compound  symmetry  theory  per-atom electron population of the occupied Pd(4d) states  band center ε_4d − E_F of occupied Pd states [eV]  per-atom electron population of the occupied Pt(5d) states  band center ε_5d − E_F of occupied Pt states [eV]  per-atom electron population of the occupied Sn(5s) states  band center ε_5s − E_F of occupied Sn states [eV]
Sr2Pd4PtSn3  P-4m2, no. 115  r²SCAN  9.4  -3.18  9.2  -2.47  1.5  -7.61